DFT results

Task: estimate the HSE06 result for germanium substituting for zirconium paired with the fluorine interstitial (Ge_Zr–F_i) in monoclinic ZrO2 (P2_1/c) (charge 0, spin 1/2, about C1 symmetry, nucleus: O with 1 O at 2.07 Å and 3 Zr at 2.21 to 2.25 Å, part of the defect and with the most spin) (remark: a lower, rearranged state exists).
Answer: net p spin on the atom (in its PAW sphere) 0.524 electrons